First-principles data

formula	symmetry	case	functional	remark	result
bare Rh(111) slab	-	C atom (in C2H5; bonded to 2 H and C, and to 2 Rh of the surface; one of 2 alike) of reacted GaEt3 (split into C2H5Ga (on Rh) and 2 × C2H5 (on Rh)), surface coverage 1.01 nm⁻²	r2SCAN ΔSCF on r2SCAN+rVV10 geometries	not checked against measurements; other products may be lower	core-level C 1s binding-energy shift (relative to C bonded to 2 H, C and Ga in gaseous GaEt3, after adding the adsorbate-free surface's work function) -0.46 eV; initial-state part of the C 1s shift (relative to C bonded to 2 H, C and Ga in gaseous GaEt3, after adding the adsorbate-free surface's work function) 2.53 eV; final-state (screening) part of the C 1s shift (relative to C bonded to 2 H, C and Ga in gaseous GaEt3, after adding the adsorbate-free surface's work function) -2.99 eV
low quartz (silicon(IV) oxide)	-	Sn(Si)–O(i) center, charge +2, spin 1, about C1 symmetry, nucleus: Sn with 5 O at 1.88 to 2.39 Å, part of the defect, 3.42 Å from the atom with the most spin	DD-PBE0 on HSE06 geometries	-	net spin on the atom (in its Voronoi cell) 0.000 electrons
t-HfO2 (P42/nmc)	-	-3% biaxial strain relative to the polar phase's (001) plane, lowest-energy orientation for this phase	HSE06 on r2SCAN+rVV10 geometries	not checked against measurements	highest filled level relative to the polar Pca21 film's (aligned at the anions) -0.12 eV; lowest empty level relative to the polar Pca21 film's (aligned at the anions) 0.05 eV
a-In-Zn-O (cation ratio In:Zn = 1:1)	-	O atom (bonded to 3 In and 1 Zn; 2.92 Å from the defect) at an O vacancy holding one H (charge -1; as H on metal; the missing O was bonded to 3 In and 1 Zn; nearest metals In at 1.7 Å, In at 2.3 Å, In at 2.5 Å, In at 2.5 Å and Zn at 3.5 Å)	HSE06 on r2SCAN geometries	such values missed their lab check; a learned potential made the glass; it may ionize in a larger cell; metals trap two of the electrons, and in HSE06 such forms are almost never as stable as charge +1; the sign means little, as η is near 1	quadrupole coupling C_Q of ¹⁷O 2.66 MHz
gas-phase protolysis Rh(acac)(cod) + CH3OH → Rh(CH3O)(cod) + Hacac	-	Hacac: acetylacetone (enol), acac: acetylacetonate, cod: 1,5-cyclooctadiene	r2SCAN-D4//ωB97X-D3(BJ)	the same calculation in ωB97M-V missed its lab check on transition metals' reaction enthalpies	reaction enthalpy at 298 K 123.4 kJ/mol
gas-phase dissociative electron attachment e⁻ + BH(NMe3) → B(NMe3) + H⁻	-	-	PBE0-D3(BJ)//ωB97X-D3(BJ)	not checked against measurements; a ground state's spin is unsure	thermochemical threshold energy at 0 K 2.88 eV
three-coordinated Si dangling-bond site (all three neighbours Si) near the interface of HfO2/SiO2 on a Si(001) substrate	-	0.4 Å into the Si from interface 1, the upper (001) face of Si against SiO2, total charge +1, reaction: Si-H + H in a bond of the channel → bare Si + H2	HISS	one path at one site in one model; the same calculation in HSE06 missed its lab check	energy of the initial state relative to the neutral dangling bond alone, H2 in the gas and a hole at the valence edge of Si -0.64 eV; energy of the transition state relative to the neutral dangling bond alone, H2 in the gas and a hole at the valence edge of Si 0.36 eV; energy of the final state relative to the neutral dangling bond alone, H2 in the gas and a hole at the valence edge of Si -0.15 eV
sinoite (disilicon dinitride oxide)	-	Al(Si)–V(O) center, charge 0, spin 1/2, about C1 symmetry, nucleus: Si with 3 N at 1.71 Å, with the most spin	PBEsol on HSE06 geometries	this charge is never the stable one; the isotropic part lacks core polarization	isotropic ²⁹Si hyperfine coupling a -344 MHz; axial ²⁹Si hyperfine coupling b (A∥ = a + 2b) -33.0 MHz
gas-phase reaction Al(CH3CH(CH2)CH3)2(hfac) → Al(CF2C(O)CHC(CF3)O)(CH3CH(CH2)CH3) + CH3CH(CH2F)CH3	-	hfac: hexafluoroacetylacetonate	RPBE//PBE0-D3(BJ)	not checked against measurements	reaction enthalpy at 298 K 58.5 kJ/mol
the reaction SiH3SiH2* → SiH3* + SiH2* on Si-terminated IrSi(011) (axes b < a < c)	-	-	RPBE//rev-vdW-DF2	an adsorbate has partly split; further bonds break past the saddle	activation barrier from the adsorbed reactant 0.64 eV
zinc-blende AlAs	F-43m	interstitial Zn, charge +2, no free-carrier scattering, 1e20 defects/cm³	r2SCAN + T-matrix and Boltzmann transport	this method missed its lab check on dopants that give free carriers; the defect's scattering is probably a little low	mean phonon-defect scattering rate from the force-constant change alone (0.5 THz) 0.0018 ns⁻¹; mean phonon-defect scattering rate from the force-constant change alone (1 THz) 0.042 ns⁻¹; mean phonon-defect scattering rate from the force-constant change alone (1.5 THz) 0.42 ns⁻¹; mean phonon-defect scattering rate from the force-constant change alone (2 THz) 4.8 ns⁻¹; mean phonon-defect scattering rate from the force-constant change alone (3 THz) 52 ns⁻¹; mean phonon-defect scattering rate from the force-constant change alone (4 THz) 54 ns⁻¹
unimolecular decomposition of Sn(O)H(g) to SnH(g) and O(g)	-	-	r2SCAN-D4//ωB97X-D3(BJ)	not checked against measurements	bond dissociation energy at 0 K 3.84 eV
ceria (ceric oxide)	-	H(O), using elemental reference phases for the atomic chemical potentials	r2SCAN with HSE06 band edges	not checked against measurements	formation energy with Fermi level in mid gap 1.33 eV; most stable charge with Fermi level in mid gap 3 e
an extra Cu atom in amorphous In2O3	-	mean over cells' lowest sites	r2SCAN+rVV10 on r2SCAN geometries	not checked against measurements; a learned potential made the glass; charge or spin leaves the guest in some cells	transition level above valence band (+2/+1) 0.80 eV
amorphous organosilica (SiCOH) with a quarter of its siloxane linkages replaced by Si-CH2-Si (represented by Si32C16O48H32)	-	one N2 molecule	transition-state theory on rev-vdW-DF2 on r2SCAN+rVV10 geometries	not checked against measurements; the glass is a bond-switching model; uncertain by an order of magnitude or more; a real film may be far more permeable; in some cells the top is approximate, as no saddle converged	log10 of the permeability in mol/(m s Pa) (dilute gas, 25 °C, median over 5 cells) -27.1; log10 of the permeability in mol/(m s Pa) (dilute gas, 200 °C, median over 5 cells) -22.4; log10 of the permeability in mol/(m s Pa) (dilute gas, 400 °C, median over 5 cells) -20.0
the gas-phase dissociation SiMe3(NMe2)⁺ → SiMe2(NMe2)⁺ + CH3	-	-	ωB97M-V//ωB97X-D3(BJ)	not checked against measurements	dissociation energy at 0 K 1.73 eV